Computed values

RPBE on r2SCAN+rVV10 geometries predicts that one Ag atom on free-standing graphene with a single C vacancy whose 3 rim atoms are replaced by N (remark: the same calculation in r2SCAN+rVV10 missed its lab check) has a −ΔE_ads at the most stable site, relative to the free atom of 1.26 eV, a transition-state energy for penetration relative to the free atom of 3.29 eV, an energy change from an adatom on the pristine sheet to the most stable site of -1.50 eV and a transition-state energy of through-layer migration, adatom on the pristine layer as reference of 3.04 eV.
RPBE on r2SCAN+rVV10 geometries predicts that a single Na atom on free-standing graphene with a divacancy co-doped by N and O alternating over its 4 rim sites (remark: the same calculation in r2SCAN+rVV10 missed its lab check) has a −ΔE_ads at the most stable site, relative to the free atom of 2.03 eV, a transition-state energy for penetration relative to the free atom of -0.77 eV, an energy change from an adatom on the pristine sheet to the most stable site of -1.59 eV and a transition-state energy of through-layer migration, adatom on the pristine layer as reference of -0.33 eV.
PBEsol on rescaled r2SCAN geometries gives the Si-F pair (Si on Al's site and F off-centre on a vacant Al site) in cubic Al in Fm-3m, #225 (2.59 Å pair in a 108-site cell, parent sites 2.82 Å apart, no host atom common to both first shells, F–Al coordination number 2) (remark: the same calculation in r2SCAN missed its lab check on indium's pairs in Cu and Ag; takes r2SCAN's k-mesh correction, which is too large for this functional; may include binding to the vacancy beside F) a binding energy of the complex (positive if association is favoured) of -0.098 eV.
HSE06+rVV10 on r2SCAN+rVV10 geometries predicts that an isolated Ir atom on suspended single-layer h-BN containing a hexavacancy whose 6 edge atoms are each passivated by one H (remark: the same calculation in r2SCAN+rVV10 missed its lab check; a lower state that displaces an atom of the sheet isn't counted) has a −ΔE_ads at the most stable site, relative to the free atom of 1.14 eV and an energy change from an adatom on the pristine sheet to the most stable site of -0.24 eV.
HSE06+rVV10 on r2SCAN+rVV10 geometries gives one Ni atom on free-standing graphene with a divacancy (remark: the same calculation in r2SCAN+rVV10 missed its lab check) a −ΔE_ads at the most stable site, relative to the free atom of 5.70 eV and an energy change from an adatom on the pristine sheet to the most stable site of -5.13 eV.
r2SCAN+rVV10 gives single calcium adatom on suspended monolayer GaSe without defects (remark: this method missed its lab check) a −ΔE_ads at the most stable site, relative to the free atom of 1.80 eV, a transition-state energy for penetration relative to the free atom of -0.35 eV, an E_f at the lowest-energy site (μ_Ca = bulk Ca) of 0.44 eV and an energy at the through-sheet saddle point with respect to bulk calcium of 1.89 eV.
r2SCAN+rVV10 predicts that lone indium atom on a free-standing one-layer GaS membrane with one missing S atom in the top face (remark: this method missed its lab check) has a −ΔE_ads at the most stable site, relative to the free atom of 1.90 eV, a transition-state energy for penetration relative to the free atom of 0.94 eV, an E_f at the lowest-energy site (μ_In = bulk In) of 0.74 eV, an energy at the through-sheet saddle point with respect to bulk indium of 3.58 eV, an energy change from an adatom on the pristine sheet to the most stable site of -1.10 eV and a transition-state energy of through-layer migration, adatom on the pristine layer as reference of 1.74 eV.
RPBE on r2SCAN+rVV10 geometries gives one K atom on suspended single-layer 1T-HfS2 with a closest-spaced pair of V_S, one per face (remark: the same calculation in r2SCAN+rVV10 missed its lab check) a −ΔE_ads at the most stable site, relative to the free atom of 2.09 eV, a transition-state energy for penetration relative to the free atom of 0.77 eV, an energy change from an adatom on the pristine sheet to the most stable site of 0.24 eV and a transition-state energy of through-layer migration, adatom on the pristine layer as reference of 3.10 eV.